| Compound | System | Functional | Remark | Isotropic hyperfine coupling to arsenic-75 [MHz] | ⁷⁵As dipolar hyperfine coupling A_dip (A∥ = A_iso + 2A_dip) [MHz] |
|---|---|---|---|---|---|
| tetragonal GeO2 | (V_O + As_Ge) complex, charge 0, spin 1/2, about Cs symmetry, nucleus: As with 5 O at 1.90 to 2.00 Å, part of the defect, 2.79 Å from the atom with the most spin | HSE | this charge is never the stable one; the isotropic part lacks core polarization; in a test radical the isotropic part was over 25% off the all-electron value | 2259 | -9.23 |
| cubic GaAs | (N_As + Ga_As) complex, charge 0, spin 1, about Cs symmetry, nucleus: As with 4 Ga at 2.44 to 2.56 Å, 3.81 Å from the atom with the most spin, mean of 2 alike | r²SCAN on HSE06 geometries | the ground state is unsure; the isotropic part lacks core polarization; in a test radical the isotropic part was over 25% off the all-electron value | 29.4 | 6.75 |